Computed values

Crystal & Space group & System & Functional & Remark & Result \\
\hline
zinc-blende ZnSe & F-43m & vacancy of Zn, in its lowest form at each charge & HSE06 hybrid DFT & not checked against measurements & (-1/-2) charge transition level above the VBM at -1.5% hydrostatic volume change 0.671 eV \\
H interstitial in amorphous In-Sn-O (In:Sn = 9:1) & - & E$_{F}$ at CBM, ½H$_{2}$ as reference state, 153-atom structure no. 1 & HSE06 (relaxed in HSE06) & a learned potential made the glass; the activation energy is too high, to judge by measurements on In-Ga-Zn oxides & formation plus migration energy for long-range diffusion, from the lowest-energy site, charge state +1 -0.31 eV \\
short-circuited Mo(110)/HfO$_{2}$(001)/Mo(110) capacitor with a polar Pca2_1 film & - & 8 cation planes thick, bcc Mo strained to fit the film, abrupt single-domain model, polarization counted from cubic fluorite, with 1 O added for each outermost cation at its top interface, polarized toward the top interface & r2SCAN+rVV10 & not checked against measurements; an energy is sensitive to the k-mesh; includes any change in the interface's reconstruction & formation energy of the O-rich interface from the stoichiometric one, referenced to O$_{2}$ at 0 K without correction -4.34 eV per O added \\
AlH2(dmap) adsorbed on Al-terminated NiAl(100) & - & dmap: 1-dimethylamino-2-propoxide & RPBE//rev-vdW-DF2 & the same calculation in rev-vdW-DF2 missed its lab check & energy of adsorption (negative = exothermic) -2.02 eV; ΔE$_{form}$, energy zero set by solid Al and CH$_{4}$, H$_{2}$O, NH$_{3}$ and H$_{2}$ gases 3.07 eV \\
gaseous CrI2 & - & name: chromium diiodide & G0W0@ωB97X-D3(BJ)//ωB97X-D3(BJ) & not checked against measurements & binding energy of occupied level 1 counted down from the HOMO, degenerate levels counted once 9.2 eV; binding energy of occupied level 2 counted down from the HOMO, degenerate levels counted once 9.7 eV; binding energy of occupied level 3 counted down from the HOMO, degenerate levels counted once 10.0 eV; binding energy of occupied level 4 counted down from the HOMO, degenerate levels counted once 10.1 eV; binding energy of occupied level 5 counted down from the HOMO, degenerate levels counted once 10.1 eV; binding energy of occupied level 6 counted down from the HOMO, degenerate levels counted once 10.4 eV \\
gaseous Fe(C4H6) & - & name: (butadiene)iron & G0W0@ωB97X-D3(BJ)//ωB97X-D3(BJ) & not checked against measurements & binding energy of occupied level 13 counted down from the HOMO, degenerate levels counted once 12.6 eV; binding energy of occupied level 14 counted down from the HOMO, degenerate levels counted once 12.8 eV; binding energy of occupied level 15 counted down from the HOMO, degenerate levels counted once 12.9 eV; binding energy of occupied level 16 counted down from the HOMO, degenerate levels counted once 14.0 eV; binding energy of occupied level 17 counted down from the HOMO, degenerate levels counted once 14.1 eV; binding energy of occupied level 18 counted down from the HOMO, degenerate levels counted once 14.5 eV \\
adsorbate-free W (110) facet & - & I atom (bonded to 3 W of the surface; one of 4 alike) of reacted SiI4 (split into Si (on W) and 4 × I (on W)), adsorption density 0.88 nm⁻² & r2SCAN ΔSCF on r2SCAN+rVV10 geometries & its lab check passed, but had no case like this; other products may be lower & I 3d5/2 core-level binding energy relative to E$_{F}$ (calibrated against one experimental peak) 620.10 eV \\
antipolar Pbca phase of HfO$_{2}$ with 12.5% Ce substitution on the cation sublattice & - & in-plane lattice fixed to the polar phase's (001) plane at -2% biaxial strain, most stable orientation of this phase, one Hf$_{28}$Ce$_{4}$O$_{64}$ special quasirandom structure & r2SCAN+rVV10 & - & effective coordination number of cerium 6.8; average first-shell bond length of Ce 2.264 Å; effective coordination number of hafnium 6.8; average first-shell bond length of Hf 2.138 Å; effective coordination number of oxygen 3.4; average first-shell bond length of O 2.147 Å \\
beta-trisilicon tetranitride & - & Pd at the Si position, charge -2, spin 1, about Cs symmetry, nucleus: Pd with 4 N at 2.03 to 2.06 Å, part of the defect and with the most spin & r2SCAN on HSE06 geometries & transition-metal guests' couplings missed their lab check; the orbital term is left out, and may be large & A$_{iso}$(¹⁰⁵Pd) 56.9 MHz; anisotropic hyperfine parameter b for ¹⁰⁵Pd (A∥ = a + 2b) -9.88 MHz \\
wet-etch step in which aqueous F⁻ breaks the Ge-O bond of the GeO cluster model Ge(OH)-OGeOH & - & explicit solvation by 3 further H2O, 1 mol dm⁻³ etchant, by an associative mechanism & ωB97M-V/C-PCM//B3LYP-D4 & this method missed its lab check & Gibbs free energy of association of the separated reactants into the reactant complex at 25 °C 23.1 kJ/mol; Gibbs energy change from the separated reactants to the first intermediate (adduct) at 25 °C -0.4 kJ/mol; free energy at 25 °C of the second activated complex (2 hydrogen transfers) relative to the sum of the individual reactant free energies 18.2 kJ/mol; ΔG of the second intermediate vs. separated reactants (adduct, 25 °C) -2.3 kJ/mol; Gibbs free energy of TS3 (2 H transfers) relative to the separated reactants at 25 °C 12.8 kJ/mol; Int3 adduct free energy vs. free reactants (25 °C) 0.6 kJ/mol \\
non-crystalline SiBCN with 8 atom % H (represented by Si$_{28}$B$_{24}$N$_{54}$C$_{8}$H$_{10}$) & - & reaction Si-N + HBr → Si-Br + H-N of one molecule with one Si-N bond, attack on Si bonded to 3 N and 1 C, at one 1.78 Å bond chosen for a low-energy TS, the leaving N linking 3 Si with angles of 107° and 119° to that bond & PBE0-D3(BJ) on r2SCAN+rVV10 geometries & the same calculation in r2SCAN+rVV10 missed its lab check on reaction energies; the glass is a bond-switching model; other bonds change too; this glass's gap and easiest reactions may be those of defects; the molecule splits at another bond first; the attacked bond doesn't fully break & reaction energy relative to the gas-phase molecule and the pristine glass (negative = exothermic) -0.88 eV \\
MgO & Fm-3m & V on Mg's site, charge +1, 2 unpaired electrons, no free-carrier scattering & r2SCAN + T-matrix and Boltzmann transport & this method missed its lab check on dopants that give free carriers; the defect's scattering is probably a little low; leaves out scattering by the defect's spin or reorientation & lattice thermal conductivity at 300 K for a defect concentration of 1 × 10¹⁷ cm⁻³ 53.8 W/mK; lattice thermal conductivity at 300 K for a defect concentration of 1 × 10¹⁸ cm⁻³ 53.7 W/mK; 300 K lattice thermal conductivity at a defect density of 1E19 cm-3 53.1 W/mK; lattice thermal conductivity at 300 K for a defect concentration of 1 × 10²⁰ cm⁻³ 48.1 W/mK; lattice thermal conductivity at 300 K for a defect concentration of 1 × 10²¹ cm⁻³ 30.9 W/mK \\
aqueous-phase Si-O bond breaking of the silylated oxide or low-k film cluster model SiH(CH$_{3}$)$_{2}$-OSiH$_{3}$ by HF & - & explicit solvation by 3 further H2O, 1 mol dm⁻³ etchant, by an associative mechanism & ωB97M-V/C-PCM//B3LYP-D4 & this method missed its lab check; in ωB97M-V/SMD it lies below a neighboring minimum, so is no barrier from that side & free energy of activation from the separated reactants to the first transition state at 25 °C (Si–F bond formation with 2 hydrogen transfers) 89.5 kJ/mol \\
amorphous indium zinc oxide with an atomic In:Zn ratio of 1:2 & - & Zn atom (bonded to 5 O; 3.60 Å from the defect) at interstitial H (charge -1; as H on metal; nearest metals Zn at 1.6 Å, In at 2.2 Å, Zn at 2.4 Å, Zn at 3.1 Å and In at 3.3 Å) & LAK on r2SCAN geometries & such values missed their lab check; a learned potential made the glass; usually not the lowest form at this charge & ⁶⁷Zn quadrupolar coupling constant C_Q 12.8 MHz \\
polar orthorhombic ZrO$_{2}$ (space group Pca2_1) with 6.25% of the cations replaced by Ba and 6.25% by W & - & at zero stress, one Zr$_{28}$Ba$_{2}$W$_{2}$O$_{64}$ SQS realization, spatially uniform switching, roles of polar and spacer layers exchanged & DFT (PBEsol) & not checked against measurements & energy barrier to polarisation reversal, ΔE$_{b}$ 13.8 meV per formula unit; energy of the switched state relative to the initial state, with the dopant sites unchanged -9.0 meV per formula unit; switched charge density along c divided by two (P$_{s}$) 49.2 μC cm⁻² \\
Al(111) (clean surface) & - & ordered monolayer of the phosphonic acid C11H25O4P (R-PO(OH)2 → RPO3H* + ½ H2, R = 11-hydroxyundecyl) & BEEF-vdW on rev-vdW-DF2 geometries & this kind of calculation missed its lab check & surface density that minimises the energy per adsorbed molecule (3.63, 4.15 and 4.84 compared) 4.15 molecules/nm² \\
titanium disilicide (TiSi$_{2}$) & Fddd & free-standing (010) slab, 0.62 nm thick,, j ∥ [10$\bar{1}$], 300 K, a < b < c setting, 9 layers of atoms, top and bottom cleaved 0.72 Å beyond the next Ti layer to expose Si, top covered with an ordered array of 4.9 H adatoms per nm² & RPBE on rescaled r2SCAN geometries & not checked against measurements & ballistic conductance per unit width at E − E$_{F}$ = -0.2 eV 3.29 G₀/nm; ballistic conductance per unit width at E − E$_{F}$ = -0.1 eV 2.73 G₀/nm; ballistic conductance per unit width at E − E$_{F}$ = +0.1 eV 2.80 G₀/nm; ballistic conductance per unit width at E − E$_{F}$ = +0.2 eV 3.90 G₀/nm \\
molybdenum(IV) sulfide (MoS$_{2}$) & - & Mo knock-on, 2H, 6-fold S-coordinated PKA, 150 atoms, T = 0 K, r2SCAN+rVV10 lattice constants, PKA direction [-1 0.73 0.27 -0.02] at 55° to a bond, impact parameter 0.8 Å on the Mo atom 3.1 Å ahead & r2SCAN molecular dynamics & - & maximum PKA displacement at a recoil energy of 29.7 eV 2.29 Å; maximum PKA displacement at a recoil energy of 35.7 eV 2.70 Å; maximum PKA displacement at a recoil energy of 39.1 eV 3.00 Å; maximum PKA displacement at a recoil energy of 42.8 eV 4.25 Å \\
the gas-phase dissociative ionization e⁻ + Ti(SiMe3)(OMe)3 → Ti(OMe)3⁺ + SiMe3 + 2 e⁻ & - & - & PBE0-D3(BJ)//ωB97X-D3(BJ) & not checked against measurements & thermodynamic threshold (T = 0 K) 8.58 eV \\
CH$_{3}$OH(ads) → CH$_{3}$O(ads) + H(ads) on acetylacetonate-covered Mo(321) (1.8 ligands/nm²) & - & 1.67 nm² cell, acac: acetylacetonate & r2SCAN+rVV10//rev-vdW-DF2 & the same calculation in rev-vdW-DF2 missed its lab check on clean surfaces' barriers; the layer has a lower arrangement that the search missed; any barrier to entering the layer is left out & apparent activation energy relative to the gas-phase reactant -0.93 eV \\
amorphous SiO$_{2}$ surface with F at an areal density of 4.1 atoms/nm² & - & C atom (bonded to 2 H and 2 C; one of 2 alike) of intact adsorbed BuNH2, adsorption density 0.69 nm⁻² & HSE06 ΔSCF on r2SCAN+rVV10 geometries & its lab check passed, but had no case like this; one small patch, and a learned potential made the glass; the surface is metastable, as it has a lower form & C 1s core-level binding energy (CLBE, from the surface's pre-adsorption vacuum level, aligned to one measured peak) 291.13 eV \\
dimerized Ge(100) (2×1) fully covered by OH/H pairs, one per dimer, with the OH groups in line along one side of the row & - & O atom (in O2; bonded to O, and to Ge of the surface; one of 2 alike) of reacted O3 (split into O (on Ge) and O2 (on Ge)), adsorption density 0.78 nm⁻² & r2SCAN+rVV10 & other products may be lower & bond length d(O-O) 1.48 Å; adsorbate–substrate bond distance d(O–Ge) 1.81 Å; z coordinate relative to the highest non-hydrogen atom of the slab without adsorbate -0.2 Å \\
gas-phase silylation Ni(tmeda)Cl2 + SiHCl3 → Ni(SiCl3)(tmeda)Cl + HCl & - & tmeda: tetramethylethylenediamine & r2SCAN-D4//ωB97X-D3(BJ) & not checked against measurements; a ground state's spin is unsure & heat of reaction ΔH at 298 K 82.9 kJ/mol \\
amorphous 5:1:6 indium-gallium-zinc oxide & - & Zn atom (bonded to 4 O; 2.19 Å from the defect) at an O vacancy holding one H (charge +1; as H on metal; the missing O was bonded to 4 Zn; nearest metals Zn at 1.9 Å, Zn at 1.9 Å, Zn at 1.9 Å, Zn at 2.2 Å and Ga at 3.4 Å) & HSE06 on r2SCAN geometries & such values missed their lab check; a learned potential made the glass & ⁶⁷Zn quadrupolar coupling constant C_Q 34.5 MHz \\
Mg diffusion along the coincidence interface of Cu(111) with Ti(0001) & - & surface cell ratio 4:3, misorientation 30°, Ti strain ε1 = -0.6%, ε2 = -0.6% & RPBE & the same calculation in r2SCAN missed its lab check; an idealized interface & relative stability of substitutional Mg (energy above the lowest-energy Mg state there) 0.00 eV; energy difference between the substitutional Mg–vacancy pair on Cu sites and the most stable state of Mg there 0.55 eV; energy difference between the Mg interstitial or interstitialcy and the most stable state of Mg there 0.69 eV \\
T-phase (P4mm) KNbO$_{3}$ (001) layer between two grounded Fe (001) contacts & - & ferroelectric thickness 17 cation layers, KO terminal planes, bcc iron contacts strained to match the film, ideally abrupt interfaces, one domain & LDA on r2SCAN+rVV10 geometries & the same calculation in r2SCAN+rVV10 missed its lab check; sensitive to the k-mesh; carriers spilled into the film in r2SCAN+rVV10, so barriers and fields reflect a pinned band edge, not the interface; includes any change in the interface's bonding & change in electron Schottky barrier height on polarization reversal (P away from minus toward the electrode) 0.65 eV \\
bimolecular oxidative-addition reaction between IrH(PF$_{3}$)$_{3}$(g) and H$_{2}$O(g) producing IrH$_{2}$(OH)(PF$_{3}$)$_{3}$(g) & - & - & transition-state theory with Eckart tunneling on ωB97M-V//ωB97X-D3(BJ) & this method missed its lab check on rates; may be far slower at low pressure & log₁₀ reaction probability per collision (100 °C, high-pressure limit) -18.3; log₁₀ reaction probability per collision (200 °C, high-pressure limit) -15.6; log₁₀ reaction probability per collision (300 °C, high-pressure limit) -13.7; log₁₀ reaction probability per collision (400 °C, high-pressure limit) -12.3 \\
nitrogen vacancy near the a-Al$_{2}$O$_{3}$/a-Si$_{3}$N$_{4}$ interface & - & interface 2, depth 1.8 Å into a-Si$_{3}$N$_{4}$, 3 silicon neighbors & HSE06 hybrid DFT & one site in one model; this method missed its lab check & vertical defect level above the valence band edge of amorphous Si$_{3}$N$_{4}$, charge state 0 to -1 3.77 eV; lattice relaxation energy following the vertical 0 → -1 transition 0.85 eV; vertical defect level above the valence band edge of amorphous Si$_{3}$N$_{4}$, charge state -1 to 0 1.81 eV; lattice relaxation energy following the vertical -1 → 0 transition 1.11 eV; configuration coordinate displacement ΔQ for the 0/-1 transition 2.4 amu^½ Å \\
amorphous Ga-Zn oxide (Ga:Zn = 1:2) & - & O atom (bonded to 2 Ga and 2 Zn at 1.88 to 2.11 Å), defect-free, quenched sample 4 & r2SCAN with semicore states & such values missed their lab check; a learned potential made the glass & ¹⁷O NMR quadrupolar coupling parameter C_Q -3.28 MHz \\
amorphous indium gallium oxide with an atomic In:Ga ratio of 2:1 & - & O atom (of a hydroxyl; neighbours In at 2.16 Å (which has 6 O), In at 2.27 Å (6 O), In at 2.32 Å (6 O); H at 0.991 Å; 0.99 Å from the defect) at interstitial H (charge -1; as a hydroxyl; nearest metals In at 2.5 Å, In at 2.7 Å, In at 2.7 Å, In at 2.7 Å and In at 2.8 Å) & r2SCAN ΔSCF & a learned potential made the glass; metals trap two of the electrons, and in HSE06 such forms are almost never as stable as charge +1; includes a lasting rearrangement of the glass; without the cell's charged background, about 0.2 eV higher per unit of positive charge & O 1s XPS binding energy shift vs. the mean over O atoms in the defect-free film 1.24 eV \\
titanium(III) nitride (TiN) & Fm$\bar{3}$m & atomic copper adsorbed on the (100) surface, ideal unreconstructed (501) vicinal, 10.5 Å terraces, steps running along [010], Cu decorating the step at a linear density of 1/8.4 Å⁻¹ and bonded to 1 N and 2 Ti at the step edge, 1 N at the step foot and 1 subsurface Ti & r2SCAN+rVV10 on rescaled PBEsol geometries & not checked against measurements & E − E(most stable terrace site) -1.28 eV \\
N substituting for O near the SiO$_{2}$/Al$_{0.25}$Ga$_{0.75}$N interfaces on both polar faces & - & depth 2.5 Å in a-SiO$_{2}$ from interface 2 with the N face (000$\bar{1}$) of Al$_{0.25}$Ga$_{0.75}$N, site with 2 Si neighbours & TASK & one site in one model; the same calculation in HSE06 missed its lab check & ε(+1/0) − E$_{VBM}$, Al$_{0.25}$Ga$_{0.75}$N 0.35 eV; ε(0/-1) − E$_{VBM}$, Al$_{0.25}$Ga$_{0.75}$N 1.74 eV \\